RuPt in Pmma, on the lattice of RuRh
functional: PBEsol
density of states within about 0.2 eV of the Fermi energy: 1.381 states/eV per atom
mean Fermi velocity ⟨vF⟩: 3.366 10⁵ m/s
Drude plasma energy ħω_p averaged over directions: 6.610 eV
direction-averaged resistivity scaling figure of merit (ρ0λ): 5.242 10⁻¹⁶ Ω m²

orthorhombic Ga4PBiSb2 in Pmm2
functional: PBEsol
density of states within about 0.2 eV of the Fermi energy: 0.039 states/eV per atom
arithmetic mean of the Voigt and Reuss shear moduli: 31.23 GPa
modulus of elasticity (Hill average): 78.60 GPa
Hill-averaged Poisson ratio: 0.258
polycrystalline longitudinal sound velocity: 4.034 km/s
transverse acoustic velocity vT in polycrystalline form: 2.303 km/s

rhombohedral CaPdAgGa in R3m
functional: r2SCAN+SOC
density of states within about 0.2 eV of the Fermi energy: 0.465 states/eV per atom
mean Fermi velocity ⟨vF⟩: 7.427 10⁵ m/s

cubic ScTiMn4 in F-43m, -3% biaxial strain in the (111) plane
functional: mBEEF
remark: doubtful
density of states within about 0.2 eV of the Fermi energy: 0.858 states/eV per atom
spin polarisation near the Fermi level: 31.33 %
largest atomic spin magnetic moment: 2.583 μ_B

hexagonal NbCuB in P-62m
functional: WC
density of states within about 0.2 eV of the Fermi energy: 0.467 states/eV per atom

rhombohedral Y2GeS in R-3m
functional: PBEsol
density of states within about 0.2 eV of the Fermi energy: 0.296 states/eV per atom
mean Fermi velocity ⟨vF⟩: 4.495 10⁵ m/s

monoclinic HfVS2Se2 in C2/m
functional: PBEsol+SOC
density of states within about 0.2 eV of the Fermi energy: 0.483 states/eV per atom
largest atomic spin magnetic moment: 1.121 μ_B
max. abs. orbital moment on a single atom: 0.022 μ_B

Ba3GaO in Pm-3m, on the lattice of Ca3GaO
functional: TPSS
density of states within about 0.2 eV of the Fermi energy: 0.759 states/eV per atom